Simulation summary

compound & symmetry & theory & result \\
\hline
trigonal MoO9Te3 & P31c & r2SCAN+rVV10 & change of the mean refractive index with pressure 29.36 10⁻³ per GPa; largest stress-optic coefficient 6.49 per TPa; largest acousto-optic figure of merit for longitudinal sound 47.10 10⁻¹⁵ s³/kg; largest Brillouin figure n⁷p²/ρv 1127.6 10⁻⁹ m² s/kg \\
orthorhombic GeS2Zn2 & Imm2 & DFT (r2SCAN) & bulk modulus 75 GPa \\